Simulation summary

With r2SCAN, we obtain for the (332) surface plane of tetragonal CoSn2 (I4/mcm) a surface energy per unit area of 0.8 J/m².
With r2SCAN, we obtain for orthorhombic Ni3As2 (Ibam) a formation energy per atom of -0.3 eV/atom.